DFT results

LiRe6Ni6B6 (space group R-3m), no spin
functional: r2SCAN
mean atomic volume: 11.7 Å^3/atom

rhombohedral lanthanum rhodium hydride LaRhH6 (space group R-3m)
functional: r2SCAN
mean atomic volume: 9.6 Å^3/atom

Zn2Hf3Ta2O13 (space group P-1)
functional: HSE06
theoretical bandgap energy: 4.84 eV

tetragonal yttrium titanium germanide YTiGe (space group P4/nmm)
functional: PBE
maximum magnetic moment on an individual atom: 0.36 μB
μ_0M_s: 0.04 T
absolute spin polarisation at the Fermi level: 25 %
energy change from FM to the most stable non-FM ordering: 5 meV per magnetic atom

CsCd3ScS5 (space group R3m)
functional: PBEsol, fully quasi-harmonic
average linear CTE at 300 K from full quasi-harmonic PBEsol calculations: 10.1 ppm/K

orthorhombic Mg6RbSe6Br (space group Imm2)
functional: r2SCANh
mean atomic volume: 27.9 Å^3/atom

HfWOs (space group Cmmm)
functional: PBE
formation energy per atom: -0.38 eV/atom

cubic osmium zirconium silicide Os2ZrSi (space group Fm-3m)
functional: r2SCAN+rVV10
formation energy per atom: -0.45 eV/atom

orthorhombic magnesium titanium oxide Mg2TiO4 (space group Pnma)
functional: DD-r2SCANH
theoretical bandgap energy: 7.70 eV

Ta3BN (space group Cmcm)
functional: r2SCAN+rVV10
density ρ: 15.14 g/cm^3
energy above the convex hull of competing phases: 46 meV atom⁻¹
E_coh per atom: 8.19 eV/atom
total DOS at the Fermi energy: 0.31 per eV per atom

chalcopyrite MnSiP2
functional: r2SCAN+rVV10
formation energy per atom: -0.38 eV/atom

PbSn2Br6 (space group C2/m)
functional: r2SCAN+rVV10
net magnetic moment μ: 0.00 Bohr magnetons per atom